Computed values

Formula & Space group & Case & Theory & Remark & Result \\
\hline
Sc$_{4}$Pt$_{2}$Zn intermetallic & R-3m, No. 166 & Ti substitutional on Sc (11-fold site), 1 in 16 & DFT-r2SCAN & - & lattice parameter a 4.610 angstrom; c-axis length 22.26 angstrom; average distance from the impurity site to the 11 nearest atoms 2.977 angstrom; volume change per atom -0.774 % \\
hafnium zirconium aluminum nitride HfZr$_{2}$AlN & Cmcm, No. 63 & - & DFT-HSE06 & - & enthalpy of formation -1.06 eV per atom \\
Sc4PtNi2Au & R-3m & (10-10) surface, 6.6 Å film & DFT-HSE06 & - & density of electronic states g(E) within roughly 0.2 eV on either side of the Fermi level 0.512 states/eV per atom \\
Sr$_{2}$Ni$_{2}$As$_{2}$N & C2/m, No. 12 & (010)-oriented surface, 7.9 Å film & r2SCAN+rVV10 & - & density of electronic states g(E) within roughly 0.2 eV on either side of the Fermi level 0.420 states/eV per atom \\
hafnium titanium selenide HfTi$_{2}$Se & Cmcm, No. 63 & - & DFT-PBEsol & - & θ$_{D}$^el 377.4 K \\
tin silicide SnSi$_{7}$ & Pmm2, No. 25 & As substitutional on Si (site 4 of 7), 1 in 28 & mBEEF & doubtful: it includes the strain energy of another functional's geometry & ΔE$_{sub}$ 0.51 eV \\
indium gallium phosphide InGaP$_{2}$ & P3m1, No. 156 & neutral Ga on the P site (next to 1 Ga and 3 In), 36-atom cell, from the pure elements & MACE-MPA-0 (machine-learned potential) & - & formation energy 1.45 eV \\
MgMnAu$_{2}$ intermetallic & Fm-3m, No. 225 & (110)-oriented surface, 6.8 Å film & DFT-HSE06 & - & calculated band gap E$_{g}$ 0.00 eV \\
LaAgGeTe3 & P21/m & Sb substituting for Te (next to 3 Ge and 2 La), 1 in 12 & DFT-HSE06 & - & calculated largest gap near E$_{F}$ 0.700 eV; calculated energy gap between occupied and unoccupied states 0.170 eV; cell spin magnetic moment 1 μB; largest local spin magnetic moment μ$_{spin}$ 0.240 μB \\
Ti2In2N & R-3m & (11-20) surface, 7.8 Å film & DFT-PBEsol & - & surface energy γ 1.50 J/m² \\
Zr3Ru2NiGa3 & P-62m & - & PET-OMat-S (machine-learned potential) & - & mean atomic volume 16.7 A^3/atom \\
hafnium titanium carbide Hf$_{5}$TiC$_{6}$ & P4/mmm, No. 123 & - & r2SCAN-L & - & density of electronic states g(E) within roughly 0.4 eV on either side of the Fermi level 0.137 states/eV per atom \\
calcium titanium lead oxide Ca$_{2}$Ti$_{3}$PbO$_{10}$ & P-1, No. 2 & - & DFT-PBEsol & - & calculated band gap E$_{g}$ 2.27 eV \\
Hf3Si2 & - & (101) film, about 8 Å thick, with Ti for the outermost Hf & DFT-r2SCAN & - & calculated band gap E$_{g}$ 0.00 eV \\
FeSb$_{2}$O$_{6}$ & P4$_{2}$/mnm, No. 136 & (100)-oriented surface, 9.4 Å film & DFT-PBEsol & - & magnetic moment per atom 0.47 μB per atom \\
magnesium mercury zinc telluride Mg$_{2}$HgZnTe$_{4}$ & P-4m2, No. 115 & Ga substitutional on Hg, 1 in 4 & r2SCAN0 & - & calculated largest gap near E$_{F}$ 1.588 eV; calculated energy gap between occupied and unoccupied states 0.000 eV \\
MgRhCuSn & F-43m & (110) surface, 4.4 Å film & DFT-PBEsol & - & surface energy γ 1.02 J/m² \\
Zr4Fe2Pt2SbAs3 & C2 & - & DFT-r2SCAN & - & hole eff. mass (directional harmonic avg.) 1.127 m_0; alloy formation enthalpy from the I-42d parent compounds Zr$_{2}$FePtSb$_{2}$ and Zr$_{2}$FePtAs$_{2}$ 17.19 meV atom⁻¹ \\
Li$_{9}$Si$_{2}$Ge & Immm, No. 71 & - & optPBE-vdW & - & calculated band gap E$_{g}$ 0.00 eV \\
AlO & I4/mmm & - & SG4 & - & elastic stiffness constant C$_{11}$ 171.5 GPa; elastic stiffness constant C$_{12}$ 217.3 GPa; elastic stiffness constant C$_{13}$ 63.50 GPa; elastic stiffness constant C$_{33}$ 205.7 GPa; elastic stiffness constant C$_{44}$ 44.07 GPa \\
Nb8CN3 & P-3m1 & P substituting for N (site 2 of 2), 1 in 12 & DFT-r2SCAN & - & lattice parameter a 3.151 angstrom; c-axis length 19.58 angstrom; average distance from the impurity site to the 6 nearest atoms 2.319 angstrom; volume change per atom 1.719 % \\
Tm2Ni2Al & Immm & - & SevenNet-l3i5 (machine-learned potential) & - & enthalpy of formation -0.61 eV per atom \\
Hf2TaNbC4 & R-3m & neutral C interstitial, 32-atom cell, from the pure elements & DFT-PBEsol & - & formation energy 4.45 eV \\
lanthanum palladium phosphide LaPdP & P6$_{3}$/mmc, No. 194 & Ba substitutional on La, 1 in 8 & WC & doubtful & density of electronic states g(E) within roughly 0.4 eV on either side of the Fermi level 0.240 states/eV per atom \\
hafnium tantalum aluminum carbide Hf$_{3}$TaAl$_{2}$C$_{2}$ & P3m1, No. 156 & Y substitutional on Hf (site 2 of 3), 1 in 12 & DFT-r2SCAN & - & ΔE$_{sub}$ 1.37 eV \\
stannite-type Cu$_{2}$CdSnSe$_{4}$ & - & Si substitutional on Se, 1 in 16 & DFT-PBEsol & - & calculated energy gap between occupied and unoccupied states 0.000 eV \\
HNiOCl & P6$_{3}$mc, No. 186 & (11-20)-oriented surface, 6.6 Å film & DFT-HSE06 & - & magnetic moment per atom 0.50 μB per atom \\
Zr$_{3}$TiRh$_{4}$ intermetallic & P4/mmm, No. 123 & (110)-oriented surface, 11.0 Å film & DFT-HSE06 & doubtful: it includes the strain energy of another functional's geometry & surface energy γ 1.58 J/m² \\
yttrium zirconium phosphide Y$_{2}$ZrP$_{3}$ & I4/mmm, No. 139 & (100)-oriented surface, 7.7 Å film & DFT-PBEsol & - & work function φ 3.75 eV \\
TaNb$_{2}$W$_{4}$Mo intermetallic & Pmmm, No. 47 & - & DFT-r2SCAN & - & lattice parameter a 4.527 angstrom; unit-cell edge length b 4.544 angstrom; c-axis length 6.415 angstrom \\
scandium tungsten antimonide Sc$_{6}$WSb$_{2}$ & P31m, No. 157 & Zr substitutional on Sc (11-fold site), 1 in 18 & optPBE-vdW & doubtful: it includes the strain energy of another functional's geometry & ΔE$_{sub}$ 0.35 eV \\
tantalum niobium phosphide Ta$_{2}$NbP$_{3}$ & - & (10-10)-oriented film, about 10 Å thick ({11-20} on the underlying hexagonal axes), with Mo for the outermost Ta & DFT-HSE06 & - & calculated band gap E$_{g}$ 0.00 eV \\